Computed values

Task: estimate the DFT (PBEsol) result for Sb substituting for Si (site 2 of 3) in Zr2Ti2Si3Ge (P1) (1 in 12).
Answer: substitution energy 1.41 eV

Task: estimate the PBEsol+D3 result for a two-dimensional crystal of trigonal ZnI₂O₆ (No. 143) (thickness 1 layer) (remark: doubtful: it includes the strain energy of another functional's geometry).
Answer: formation energy from the elements -0.43 eV per atom

Q: What does DFT (PBEsol) give for the (112̄0) surface of rhombohedral Al₂CTe (No. 160) (3.6 Å thick film)?
A: The electron affinity is 3.61 eV.

Task: estimate the vdW-DF-C09 result for the (100) surface of orthorhombic PtNiGe (No. 59) (4.2 Å thick film).
Answer: work function φ 4.81 eV

Task: estimate the DFT (PBEsol) result for the (001) surface of cubic Ti (No. 225) (10.3 Å thick film).
Answer: DOS within ~0.2 eV of EF 1.974 states/eV per atom

Q: What does DFT (r2SCAN) give for the (101̄0) surface of 2H-SiC (H-capped slab of thickness 8.0 Å)?
A: The γ (relative to bulk and molecular H₂) is 0.011 J m-2.

Q: What does DFT (r2SCAN) give for the (001) surface of tetragonal WSi2 (I4/mmm) (15.6 Å film) (remark: doubtful: it includes the strain energy of another functional's geometry)?
A: The surface energy is 2.62 J m-2.

Task: estimate the r2SCAN+rVV10 result for a two-dimensional crystal of monoclinic NbOBrI (No. 5) (2L).
Answer: ionization potential 5.61 eV